PET-MAD-S 1.6 (machine-learned potential) run on ordered Cs0.5K2.5Bi (space group P3m1) finished: bulk elastic modulus = 11 GPa
HSE06 hybrid DFT run on TiMoN (space group P4/nmm) finished: bulk elastic modulus = 276 GPa
GGA-PBEsol run on Ga2ZnSnN4 (space group Pm) finished: bulk elastic modulus = 164 GPa
GGA-PBEsol run on GePb2C2Sn (space group P3m1) finished: bulk elastic modulus = 65 GPa